DFT results

harmonic transition-state theory on optB88-vdW//rev-vdW-DF2 predicts that the reaction Mo(N(CH3)2)(NH2)* → Mo(N(CH3)2)(NH)* + H* on Mo/N-terminated β-Mo2N(001) (remark: the same calculation in rev-vdW-DF2 missed its lab check on barriers) has a log10 of the forward rate constant in s⁻¹ (200 °C) of 1.4, a log10 of the forward rate constant in s⁻¹ (300 °C) of 3.5, a log10 of the forward rate constant in s⁻¹ (400 °C) of 5.0 and a log10 of the backward rate constant in s⁻¹ (300 °C, per site at unit coverages) of 1.7.

harmonic transition-state theory on r²SCAN+rVV10//rev-vdW-DF2 predicts that CCOH* dissociation to CCO* + H* at the (0001) surface of ruthenium (remark: the same calculation in rev-vdW-DF2 missed its lab check on barriers) has a log10 of the forward rate constant in s⁻¹ (200 °C) of 3.1, a log10 of the forward rate constant in s⁻¹ (300 °C) of 4.9, a log10 of the forward rate constant in s⁻¹ (400 °C) of 6.2 and a log10 of the backward rate constant in s⁻¹ (300 °C, per site at unit coverages) of -2.2.

harmonic transition-state theory on RPBE//rev-vdW-DF2 predicts that the surface reaction CCH2CH2CCCH2CHC_ads → CCH2CH2C_ads + CCH2CHC_ads over Ir(211) has a log10 of the forward rate constant in s⁻¹ (200 °C) of -4.4, a log10 of the forward rate constant in s⁻¹ (300 °C) of -1.4, a log10 of the forward rate constant in s⁻¹ (400 °C) of 0.7 and a log10 of the backward rate constant in s⁻¹ (300 °C, per site at unit coverages) of -1.9.

harmonic transition-state theory on rev-vdW-DF2 predicts that splitting of HCOOH* into HCO* and OH* on the (110) face of molybdenum with preadsorbed chlorine at 5.3 × 10¹⁴ cm⁻² (simulation cell of 1.12 nm² in the surface plane) (remark: this method missed its lab check on clean surfaces' barriers; the layer rearranges into a higher form than its reference, and a lower one may exist) has a log10 of the forward rate constant in s⁻¹ (200 °C) of 10.6, a log10 of the forward rate constant in s⁻¹ (300 °C) of 11.1, a log10 of the forward rate constant in s⁻¹ (400 °C) of 11.4 and a log10 of the backward rate constant in s⁻¹ (300 °C, per site at unit coverages) of -1.9.

harmonic transition-state theory on rev-vdW-DF2 gives the decomposition of surface-bound CHCC to surface-bound CH and C2 on silicon-terminated tetragonal MoSi2(112) (remark: this method missed its lab check on barriers; the surface itself rearranges; a much lower path may exist) a log10 of the forward rate constant in s⁻¹ (200 °C) of -8.8, a log10 of the forward rate constant in s⁻¹ (300 °C) of -5.0, a log10 of the forward rate constant in s⁻¹ (400 °C) of -2.3 and a log10 of the backward rate constant in s⁻¹ (300 °C, per site at unit coverages) of 2.0.

harmonic transition-state theory on RPBE//rev-vdW-DF2 gives SiH3SiHSiH3* → SiH3SiH* + SiH3* on Si-terminated NbSi2(10-12) a log10 of the forward rate constant in s⁻¹ (200 °C) of 10.1, a log10 of the forward rate constant in s⁻¹ (300 °C) of 10.6, a log10 of the forward rate constant in s⁻¹ (400 °C) of 11.0 and a log10 of the backward rate constant in s⁻¹ (300 °C, per site at unit coverages) of 8.7.

harmonic transition-state theory on rev-vdW-DF2 gives CH3CCH2_ad → CH3CCH_ad + H_ad on TiSi2(021) (C49 phase, Si termination, axes b > c > a) (remark: this method missed its lab check on barriers) a log10 of the forward rate constant in s⁻¹ (200 °C) of 8.8, a log10 of the forward rate constant in s⁻¹ (300 °C) of 9.5, a log10 of the forward rate constant in s⁻¹ (400 °C) of 10.0 and a log10 of the backward rate constant in s⁻¹ (300 °C, per site at unit coverages) of 8.5.

harmonic transition-state theory on optB88-vdW//rev-vdW-DF2 gives the reaction CCHCHCCC* → CCHCHC* + C2* on Al/Ir-terminated IrAl(110) (remark: the same calculation in rev-vdW-DF2 missed its lab check on barriers) a log10 of the forward rate constant in s⁻¹ (200 °C) of -5.8, a log10 of the forward rate constant in s⁻¹ (300 °C) of -2.5, a log10 of the forward rate constant in s⁻¹ (400 °C) of -0.2 and a log10 of the backward rate constant in s⁻¹ (300 °C, per site at unit coverages) of -0.5.

harmonic transition-state theory on r²SCAN+rVV10//rev-vdW-DF2 predicts that the reaction Ta((CH3)3CN)(N(CH3)2)(NH3)* → Ta((CH3)3CN)(N(CH3)2)* + NH3* on N-terminated ε-TaN(10-11) (remark: the same calculation in rev-vdW-DF2 missed its lab check on barriers) has a log10 of the forward rate constant in s⁻¹ (200 °C) of 5.1, a log10 of the forward rate constant in s⁻¹ (300 °C) of 6.7, a log10 of the forward rate constant in s⁻¹ (400 °C) of 7.9 and a log10 of the backward rate constant in s⁻¹ (300 °C, per site at unit coverages) of 2.4.

harmonic transition-state theory on optB88-vdW//rev-vdW-DF2 predicts that the CH2CHCCH2* + O* → CH2CCHCH* + OH* step on the (111) surface of Rh (remark: the same calculation in rev-vdW-DF2 missed its lab check on barriers) has a log10 of the forward rate constant in s⁻¹ (200 °C, per site at unit coverages) of -1.9, a log10 of the forward rate constant in s⁻¹ (300 °C, per site at unit coverages) of 0.7, a log10 of the forward rate constant in s⁻¹ (400 °C, per site at unit coverages) of 2.6 and a log10 of the backward rate constant in s⁻¹ (300 °C, per site at unit coverages) of 2.5.

harmonic transition-state theory on RPBE//rev-vdW-DF2 gives the reaction C2H5* → C2H4* + H* on Si-terminated TiSi(210) (axes b < c < a) a log10 of the forward rate constant in s⁻¹ (200 °C) of 6.4, a log10 of the forward rate constant in s⁻¹ (300 °C) of 7.6, a log10 of the forward rate constant in s⁻¹ (400 °C) of 8.4 and a log10 of the backward rate constant in s⁻¹ (300 °C, per site at unit coverages) of 12.0.

harmonic transition-state theory on optB88-vdW//rev-vdW-DF2 gives the reaction W((CH3)3CN)(N(CH3)2)2* → W((CH3)3CN)(N(CH3)2)* + N(CH3)2* on W(110) (remark: the same calculation in rev-vdW-DF2 missed its lab check on barriers) a log10 of the forward rate constant in s⁻¹ (200 °C) of 2.7, a log10 of the forward rate constant in s⁻¹ (300 °C) of 4.6, a log10 of the forward rate constant in s⁻¹ (400 °C) of 6.0 and a log10 of the backward rate constant in s⁻¹ (300 °C, per site at unit coverages) of -0.6.

harmonic transition-state theory on RPBE//rev-vdW-DF2 gives the reaction BHN(C(CH3)(NCH(CH3)2))(CH(CH3)2)* → iPr-amd* + BH* on Co(0001) (iPr-amd: N,N'-diisopropylacetamidinate) a log10 of the forward rate constant in s⁻¹ (200 °C) of -4.1, a log10 of the forward rate constant in s⁻¹ (300 °C) of -1.2, a log10 of the forward rate constant in s⁻¹ (400 °C) of 0.9 and a log10 of the backward rate constant in s⁻¹ (300 °C, per site at unit coverages) of 6.9.

harmonic transition-state theory on RPBE//rev-vdW-DF2 predicts that the reaction Ir(acac)2* → Ir(CH3C(O)CHC(CH2)O)(acac)* + H* on Si-terminated IrSi(011) (axes b < a < c) (acac: acetylacetonate) has a log10 of the forward rate constant in s⁻¹ (200 °C) of 5.3, a log10 of the forward rate constant in s⁻¹ (300 °C) of 6.4, a log10 of the forward rate constant in s⁻¹ (400 °C) of 7.2 and a log10 of the backward rate constant in s⁻¹ (300 °C, per site at unit coverages) of 12.1.

harmonic transition-state theory on r²SCAN+rVV10//rev-vdW-DF2 predicts that the reaction tmm* → CH2C(CH)CH2* + H* on Al-terminated RuAl(100) (tmm: trimethylenemethane) (remark: the same calculation in rev-vdW-DF2 missed its lab check on barriers) has a log10 of the forward rate constant in s⁻¹ (200 °C) of -2.4, a log10 of the forward rate constant in s⁻¹ (300 °C) of 0.3, a log10 of the forward rate constant in s⁻¹ (400 °C) of 2.2 and a log10 of the backward rate constant in s⁻¹ (300 °C, per site at unit coverages) of 7.3.

harmonic transition-state theory on optB88-vdW//rev-vdW-DF2 predicts that the reaction Al(CH3CH(CH2)CH3)(CH2CHCH2)* → Al(CH3CH(CH2)CH3)* + CH2CHCH2* on Al/Ni-terminated NiAl(110) (remark: the same calculation in rev-vdW-DF2 missed its lab check on barriers; no saddle was found on the path) has a log10 of the forward rate constant in s⁻¹ (200 °C) of 8.1, a log10 of the forward rate constant in s⁻¹ (300 °C) of 9.0, a log10 of the forward rate constant in s⁻¹ (400 °C) of 9.6 and a log10 of the backward rate constant in s⁻¹ (300 °C, per site at unit coverages) of 10.5.